compound	symmetry	system	theory	remark	result
CF3CO adsorbed on the Rh(111) surface precovered with 6.0 × 10^14 O atoms/cm²	-	surface cell area 1.01 nm²	rev-vdW-DF2	-	nearest surface Rh distance from adsorbate O 2.08 Å; nearest surface Rh distance from adsorbate C 2.12 Å; adsorbate O–C bond length 1.28 Å; C-C bond length of the adsorbed species 1.56 Å; longest C-F bond length in the adsorbate 1.35 Å
Cl_i in amorphous InGaZnO4 with a low mass density of 4.75 g/cm³	-	E_F − E_CBM = 0, Δμ = 0 with respect to ½Cl2	HISS	a learned potential made the glass; not checked against measurements	standard deviation of the formation energy over sites, charge state -1 0.42 eV
amorphous ternary oxide containing indium and zinc in a mole ratio of 1 to 5	-	O atom (bonded to 1 In and 3 Zn; 3.65 Å from the defect) at an O vacancy (charge 0; the missing O was bonded to 4 Zn; nearest metals Zn at 1.7 Å, Zn at 1.9 Å, Zn at 2.1 Å, Zn at 2.8 Å and Zn at 2.9 Å)	r2SCAN	such values missed their lab check; a learned potential made the glass; it may ionize in a larger cell	oxygen-17 quadrupolar coupling C_Q 4.07 MHz; electric-field-gradient (EFG) asymmetry η 0.46
tungsten (W)	Im-3m	B interstitial migration, P_B2H6 = P_H2 = 1 bar, hypothetical dilute solution with compound formation suppressed	PBEsol + harmonic transition-state theory on rescaled r2SCAN geometries and vibrations	the same calculation in r2SCAN missed its lab check on diffusivities	common logarithm of the permeability coefficient in atoms per metre per second at 100 °C -22.2; common logarithm of the permeability coefficient in atoms per metre per second at 400 °C 0.0; common logarithm of the permeability coefficient in atoms per metre per second at 800 °C 10.4
diamond (carbon)	-	Sb_C center, charge 0, 1 unpaired e⁻, defect conc. 1E20/cm³	PBEsol (partly with r2SCAN force constants) + T-matrix and Boltzmann transport	the same calculation in r2SCAN missed its lab check; leaves out scattering by the defect's spin or reorientation; rough, as its electronic state depends on the k-points; the force constants are rough; sensitive to a small gap between the defect's levels	average defect scattering rate of 4 THz phonons from the force-constant difference alone 0.32 ns⁻¹; average defect scattering rate of 6 THz phonons from the force-constant difference alone 1.9 ns⁻¹; average defect scattering rate of 8 THz phonons from the force-constant difference alone 7.9 ns⁻¹; average defect scattering rate of 12 THz phonons from the force-constant difference alone 88 ns⁻¹; average defect scattering rate of 16 THz phonons from the force-constant difference alone 150 ns⁻¹; average defect scattering rate of 24 THz phonons from the force-constant difference alone 100 ns⁻¹
bare Cu(111)	-	tricarbonyl(trimethylenemethane)ruthenium adsorbed on a full inhibitor layer of methanesulfonic acid (bound by MeSO3H → CH3SO3* + ½ H2; 5.4 per nm²), 1.48 nm² cell	optB88-vdW//r2SCAN+rVV10	not checked against measurements; the reference layer relaxed to a lower form	energy change on adsorption of the intact molecule (negative if bound) -0.60 eV
the gas-phase dissociative electron attachment e⁻ + ZrCp2Me → ZrCp2⁻ + CH3	-	-	B2GP-PLYP-D3(BJ)//ωB97X-D3(BJ)	not checked against measurements	thermochemical threshold E_th(0 K) 2.56 eV
zirconium nitride (ZrN)	Fm-3m	F interstitial migration	r2SCAN+rVV10 on rescaled r2SCAN geometries	not checked against measurements	E_m (3D diffusion, without ZPE) 1.85 eV; activation energy for three-dimensional migration including r2SCAN zero-point energy 1.82 eV
(001) silicon with HfO2 over a nitrogen-containing SiO2 interlayer	-	Si atom (bonded to 1 H at 1.47 Å and 3 Si at 2.27 to 2.31 Å; 1.0 Å into the Si from the Si/SiO2 interface at the channel's upper face) in a stack	PBEsol ΔSCF on HSE06 geometries	atoms' shifts narrowly missed their lab check; one small model of the interface; the frozen core made Si's shifts 12% too large in test molecules	ΔBE(Si 2p) vs. the mean in the Si interior -0.31 eV; initial-state shift ΔE_B of the Si 2p level relative to its mean in the interior of the silicon -0.52 eV; final-state (relaxation) component of the Si 2p chemical shift referenced to the mean peak position inside the silicon 0.21 eV
tetragonal (P4mm) PbTiO3(001) sandwiched between short-circuited Pt(001) electrodes	-	17 cation planes thick, ending in TiO2, fcc Pt strained to fit the film, abrupt single-domain model, with Zr in place of all the outermost cations at its top interface, at the top electrode	PBEsol with a finer k-mesh on r2SCAN+rVV10 geometries	the same calculation in r2SCAN+rVV10 missed its lab check; a band edge is near the Fermi level in r2SCAN+rVV10, so carriers may spill into the film; includes any change in the interface's bonding	ferroelectric modulation of the electron barrier height (polarisation away from minus towards the electrode) -1.10 eV
amorphous Al2O3 surface with an OH density of 7.2 nm⁻²	-	reaction O-H* + CoCp2 → O-Co(C5H5)* + CpH (CoCp2 = bis(cyclopentadienyl)cobalt), 1.11 nm² supercell	rev-vdW-DF2//r2SCAN+rVV10	not checked against measurements; its electronic state is in doubt; one patch of a glass that a learned potential made; the slab has a lower form	reaction energy between isolated reactants and isolated products 1.44 eV; reaction energy for desorption of the gaseous product 1.32 eV
amorphous SiO2 surface with an OH density of 4.1 nm⁻²	-	reaction O-H* + MoOCl4 → O-MoOCl3* + HCl at a full inhibitor layer of acetic acid (bound by AcOH + OH* → C2H3O2* + H2O; 3.4 per nm²), 1.45 nm² supercell	r2SCAN+rVV10	an unconfirmed saddle; one patch of a glass that a learned potential made; the slab has a lower form	transition-state Bader charge of the reacting O atom -1.41 e; transition-state Bader charge of the reacting H atom 0.52 e; transition-state Bader charge of the reacting Mo atom 2.47 e; transition-state Bader charge of the reacting Cl atom -0.53 e
CHOH(a) → CH(a) + OH(a) on the ruthenium (0001) surface	-	-	optB88-vdW//rev-vdW-DF2	not checked against measurements	surface reaction energy ΔE, each adsorbate in its own cell -1.22 eV
gas-phase dissociative electron attachment e⁻ + Ti(NMe2)(OH) → Ti(OH)⁻ + NMe2	-	-	PBE0-D3(BJ)//ωB97X-D3(BJ)	not checked against measurements	thermochemical threshold E_th(0 K) 2.85 eV
Pt3Ti	Pm-3m	slip by 1/2[110] on (001), between atomic planes 1.96 Å apart	r2SCAN	-	length of the slip vector, b 2.773 Å
C on Cl's site in free-standing monolayer ZrNCl (β)	-	-	rev-vdW-DF2	a further charge may be stable	most stable charge state for E_F at midgap 1 e
Mo(321) with adsorbed CH2C(O)O	-	-	optB88-vdW//rev-vdW-DF2	the same calculation in rev-vdW-DF2 missed its lab check	formation energy relative to CH4(g), H2O(g) and H2(g) 0.28 eV
diamond-cubic germanium	Fd-3m	Sb_Ge center, charge state +1, free-carrier scattering neglected, defect concentration 1 × 10²⁰ cm⁻³	PBEsol (partly with r2SCAN force constants) + T-matrix and Boltzmann transport	the same calculation in r2SCAN missed its lab check on dopants that give free carriers; the host's gap nearly or wholly closes in this functional	relative lowering of the 300 K lattice thermal conductivity 17 %; 1/κ_defective − 1/κ_pristine at 300 K 4.0 m K/kW
a free-standing (100) film of 3 cation layers cut from tetragonal (P42/nmc) ZrO2	-	indexed on a 3.6 × 3.6 × 5.2 Å cell, bare	LDA on r2SCAN+rVV10 geometries	not checked against measurements; the film left that phase as it relaxed, and what it became depends on the search	slab energy in excess of the bulk crystal divided by the total area of both surfaces 1.600 J m-2; energy difference E − E_m (m: bulk monoclinic P21/c phase) 1300.4 meV per cation; absolute value of the vacuum-level discontinuity across the film 0.08 eV
normal As-As bond close to the interface between Al2O3 and the As-terminated In0.5Ga0.5As(001) surface	-	1.2 Å into the In0.5Ga0.5As from interface 1, the upper As-terminated (001) face of In0.5Ga0.5As against Al2O3, total charge 0, reaction: among the atoms of As-As + H2O, a step that breaks As-Al and O-H and forms As-H	r2SCAN	one path at one site in one model; a more direct path may be much lower; not checked against measurements	relative energy of the transition state (zero: separated neutral site and H2O gas molecule) 0.21 eV
vacuum-separated HfO2 (111) slab containing 5 cation planes and constructed from the non-centrosymmetric orthorhombic structure (space group Pca2_1)	-	polar c axis, 1 × (3 O → 2 N) per 45 Å² cell on each surface	r2SCAN+rVV10	not checked against measurements	mean bond length of N bound to 4 cations (inside the film) 2.14 Å; mean Bader charge of N bound to 4 cations (inside the film) -1.68 e
Si(111):H with one H on every atop site	-	band of the bend of SiH bonded to three Si (mixed with the symmetric Si-C stretch of CH3 bonded to Si; 9 modes per cell) at the reacting site after the step Si-H* + SiMe3(NMe2) → Si-SiMe3* + HNMe2, cell area 1.2 nm²	r2SCAN+rVV10	not checked against measurements; this method's intensities are noisy on Si and Ge, and weak ones by twofold or more; the product may have lower forms	IR intensity per cell with the field normal to the surface 5.6 km/mol
amorphous ternary oxide containing indium and gallium in a mole ratio of 3 to 1	-	O atom (bonded to 2 In and 1 Ga; 3.46 Å from the defect) at an O vacancy (charge 0; the missing O was bonded to 1 In and 2 Ga; nearest metals Ga at 1.6 Å, Ga at 1.9 Å, In at 2.0 Å, Ga at 3.2 Å and In at 3.2 Å)	r2SCAN	not checked against measurements; a learned potential made the glass; with the core hole its sign may differ	O 1s binding energy shift in the initial-state approximation, relative to the O mean in the pristine film -0.12 eV; initial-state chemical shift of the O 1s XPS binding energy from the same atom's defect-free value -0.03 eV
[Ru(HS)(H2O)5]²⁺(aq)	-	octahedral, doublet; ligand, in any protonation state: sulfide	B3LYP-D4/C-PCM with no outer waters	-	distance from the most positive H to its bonded O atom 0.974 Å; zero point energy E_ZP 362.6 kJ mol⁻¹; ligancy of Ru 6